Within r²SCAN+D3(BJ), rock-salt HgO (remark: doubtful: two programs disagree under rev-vdW-DF2) is found to have an energy relative to the P3221 structure of 119.0 meV/atom.